Calculated properties

* a 3-atom Ag cluster on Si(100)-(2×1), with one H on each dimer atom, lowest flat-lying form: r²SCAN+rVV10 (remark: the flat form isn't level) shortest Ag-Ag distance within the cluster 2.59 Å, shortest distance to a surface H atom 2.13 Å, net Bader charge on the cluster 0.10 e, net Hirshfeld spin moment on the cluster 0.2 μB, adhesion energy against the free cluster frozen in this shape (positive if bound) 2.10 eV
* Ag_4 on clean TiN(100), lowest in energy among the flat-lying isomers: r²SCAN+rVV10 shortest Ag-Ag distance within the cluster 2.70 Å, shortest distance to a surface N atom 2.52 Å, net Bader charge on the cluster -0.67 e, net Hirshfeld spin moment on the cluster 0.0 μB, adhesion energy against the free cluster frozen in this shape (positive if bound) 3.64 eV